Simulation summary

1. GeSiN2O, (100)-cut slab, ≈10-Å-thick layer with the outermost N substituted by Sb, indices in the ordered crystal's lattice basis: PBE conduction band minimum below the vacuum level 3.36 eV
2. half-Heusler NiMnSb [F-43m], (1 1 0) face, 8.4 Å thin film: PBE DOS near EF (about ±0.2 eV) 0.335 states/eV per atom, spin polarisation of the electronic states near the Fermi level 62.71 %, largest on-site spin moment 3.843 Bohr magnetons
3. Ca3BN3 [P4/mmm], (1 1 0) face, 12.6 Å thin film: SevenNet-l3i5 (machine-learned potential) surface energy 0.53 J/m2
4. alpha-BFO: r2SCAN a 5.577 Å, lattice parameter c 13.87 Å [expt.: a = 5.58, c = 13.9 Å (rhombohedral R3c perovskite, 298 K, hexagonal axes)]
5. B2 CoFe [Pm-3m], (1 1 0) face, 6.0 Å thin film: PET-OMat-S (machine-learned potential) surface energy 2.35 J/m2
6. NaLi2Sb [P63mc]: MACE-MPA-0+D3(BJ) (machine-learned potential) atomic volume 21.5 Å^3/atom
7. diamond cubic elemental silicon, (1 1 1) face, 15.7 Å film with H-terminated surfaces: PBE E_vac − E_VBM 4.76 eV
8. MnFe2Co [Imm2], (010) surface, 8.1 Å film: PBE DOS near EF (about ±0.2 eV) 1.120 states/eV per atom, spin polarisation of the electronic states near the Fermi level 0.36 %, largest on-site spin moment 3.069 Bohr magnetons
9. Ni2PAs [P-6m2], (11-20) face, 3.5 Å thin film: PBE (remark: doubtful: it includes the strain energy of another functional's geometry) surface energy 0.68 J/m2
10. ZrTiGeSi3 [C2]: PBE (remark: doubtful: it includes the strain energy of another functional's geometry) E_f -0.49 eV/atom
11. PtNiSiGe [P21], (0 0 1) face, 14.1 Å thin film: r2SCAN surface energy 1.18 J/m2
12. 3C-carborundum [F-43m], (1 1 0) face, 9.2 Å film with H-terminated surfaces: WC conduction band minimum below the vacuum level 3.17 eV